According to GGA-PBEsol, GeSi4C (Cm) has a unit-cell parameter a of 12.05 Å, a lattice constant b of 3.562 Å, a length of lattice vector c of 5.136 Å, a density of 3.275 g/cm^3, a mean nearest-neighbor separation of 2.082 Å and a β (conventional cell) of 115.0 deg.
At the rev-vdW-DF2 level, W2SeTe3 (P3m1, No. 156) shows a unit-cell parameter a of 3.476 Å and a length of lattice vector c of 13.85 Å.
According to GGA-PBEsol, W3MoO12 (P4mm, No. 99) has a unit-cell parameter a of 5.299 Å and a length of lattice vector c of 7.931 Å.
According to r²SCAN, Co(Pt) in PtNiSi2 (P4mm, No. 99) (substitution level 1/8) has a unit-cell parameter a of 3.264 Å, a length of lattice vector c of 4.812 Å, a ⟨d⟩ from the doped site to its 6 NNs of 2.349 Å and a per-atom volume change ΔV/V_0 of -1.922 %.